Computed values

| Crystal | Case | Method | Remark | tr(ε∞)/3 |
|---|---|---|---|---|
| cation-codoped polar orthorhombic ZrO2 containing Lu (6.25% of cation sites) and Ta (6.25% of cation sites) | fully relaxed Zr28Lu2Ta2O64 supercell, one special quasi-random structure | LDA | not checked against measurements | 5.50 |
| orthorhombic Pca2_1 Hf0.5Zr0.5O2 with Y and Ge on 6.25% and 3.12% of the cation sites and compensating V_O on 1.56% of the O sites | fully relaxed Zr15Hf14Y2GeO63 supercell, one special quasi-random structure | LDA | not checked against measurements | 5.23 |